Calculated properties

Task: estimate the optB88-vdW//r2SCAN+rVV10 result for the reaction MoO2Cl2 → MoO2Cl* + Cl* at a full inhibitor layer of aniline (bound by aniline → C6H6N* + ½ H2; 4.0 per nm²) on Ru(0001) with a (2×2) overlayer of 0.25 ML O in hcp hollow sites (slab cell with a surface area of 1.76 nm²) (remark: not checked against measurements; from a constrained structure, not a true saddle; the inhibitors move aside, over an unknown barrier; the top may be a constrained point on the way into the layer).
Answer: saddle-point energy relative to the isolated reactants 0.62 eV and barrier height measured from the adsorbed state 1.39 eV